Computed values

ferroelectric orthorhombic hafnium dioxide, titanium interstitial migration, path: the lowest for long-range travel along one line, charge +4
functional: HSE
remark: not checked against measurements
migration energy barrier: 2.80 eV
migration volume (positive if pressure raises the barrier): -3.2 Å^3
dE_m/dε for in-plane biaxial strain, (001) plane (ε > 0 in tension): 105 meV/%
dE_m/dε (uniaxial stress ∥ [100], tensile ε > 0): 75 meV/%

gaseous GaOBr⁻, doublet, anion of: bromooxogallium
functional: ωB97X-D3(BJ)
vibrational wavenumber in the harmonic approximation (mode 1 out of 3, lowest first): 130 cm^-1
vibrational wavenumber in the harmonic approximation (mode 2 out of 3, lowest first): 208 cm^-1
vibrational wavenumber in the harmonic approximation (mode 3 out of 3, lowest first): 776 cm^-1